DFT results

Substitutional C on the O site (next to 2 Zr) in K2NiF4-type Ba2ZrO4 (1/20 substitution) was studied in r2SCAN+D3(BJ)-ATM (remark: doubtful: differences from other cells or methods may come from unequal k-meshes, smearings or other settings), where its max. atomic spin moment ms equals 1.160 μB. A sheet of PdCuBr6 (C2/m) (2 ML) was studied in HSE06+D3(BJ), where its max. atomic spin moment ms equals 0.570 μB. Within LDA, the (11-20) facet of Cr2InCl6 (P-31m) (12.4 Å thin film) is found to have a max. atomic spin moment ms of 3.622 μB. Substitutional Mo on the Zn site in ZnN6 (C2) (12.5% Mo substitution) was studied in r2SCAN (remark: doubtful: differences from other cells or methods may come from unequal k-meshes, smearings or other settings), where its max. atomic spin moment ms equals 1.103 μB. Substitutional In on the Ge site in Na2Ga2GeSe6 (Fdd2) (1/4 substitution) was studied in HLE16, where its max. atomic spin moment ms equals 0.131 μB. The (001) facet of Al2V2O7 (C2/c) (14.5 Å thin film) was studied in PBEsol, where its max. atomic spin moment ms equals 1.000 μB. Within HSE12, the (10-10) facet of K2MnGeF6 (R-3) (5.2 Å thin film) is found to have a max. atomic spin moment ms of 4.285 μB. Pr2Ni2ON3 (Fmmm) was studied in HSE06, where its max. atomic spin moment ms equals 1.796 μB. The (001) facet of Cu3Nb2O8 (P-1) (5.8 Å thin film) was studied in r2SCAN+D3(BJ) (remark: not the ground state), where its max. atomic spin moment ms equals 0.669 μB. Within rev-vdW-DF2, a sheet of CdMn2Br6 (C2/m) (1 monolayer) is found to have a max. atomic spin moment ms of 4.405 μB. Within PBEsol, the (100) surface of UCu2Si2 (I4/mmm) (7.8 Å film) (remark: doubtful: the result may have an error that comes from the set-up or the analysis) is found to have a max. atomic spin moment ms of 2.337 μB. Within HSE06, the (101) facet of U2N2Te (I4/mmm) (7.3 Å thin film) is found to have a max. atomic spin moment ms of 1.593 μB.